gadolinium aluminum oxide Gd3AlO6 in Cmc21 by r2SCAN+U ΔSCF, scaled to measurement => lowest Ce³⁺ 4f–5d absorption energy 2.97 eV
gadolinium scandium oxide (GdScO3) in Pnma by r2SCAN+U ΔSCF, scaled to measurement => lowest Ce³⁺ 4f–5d absorption energy 3.57 eV
sodium strontium tantalum oxide NaSr3TaO6 in R-3c by r2SCAN+U ΔSCF, scaled to measurement => lowest Ce³⁺ 4f–5d absorption energy 3.08 eV, Ce³⁺ 5d → 4f emission band position 2.73 eV